DFT results

## Mg3HgZn3O7 (R3m)
DFT (r2SCAN) results
energy of formation: -1.96 eV/atom